[r2SCAN+rVV10] single W adatom on Cu-substituted Al(111) (Cu in 1/4 of the top layer) (remark: the added element's arrangement is assumed): shortest interatomic distance to Al at the top of the lowest hopping barrier = 2.45 Å, transition-state height above the clean surface's topmost atom, for the lowest-barrier hop = 1.62 Å, size of the adatom's Hirshfeld spin moment at the activated state of the easiest hop = 2.50 μ_B